DFT results

Ni at an interstitial site in monoclinic BiSbTe₃ (P2/m, no. 10) (an ordered alloy) was studied in r2SCAN+rVV10, where its Bader charge on Ni for defect charge state q = +2 equals 0.44 e and its Bader charge on Ni for defect charge state q = 0 equals -0.04 e.